Simulation summary

DFT-r2SCAN run on SrCa₂WO₆ (strontium calcium tungsten oxide) (R3) (remark: signs depend on the cell's orientation) finished: second-harmonic coefficient (d22) = -2.02 pm/V, second-harmonic coefficient (d33) = 1.63 pm/V, second-harmonic coefficient (d11) = -1.04 pm/V, second-harmonic coefficient (d31) = 0.57 pm/V
DFT-r2SCAN run on AsOF (P2₁) (remark: signs depend on the cell's orientation) finished: second-harmonic coefficient (d23) = -0.34 pm/V, second-harmonic coefficient (d22) = -0.18 pm/V, second-harmonic coefficient (d16) = 0.17 pm/V, second-harmonic coefficient (d14) = 0.17 pm/V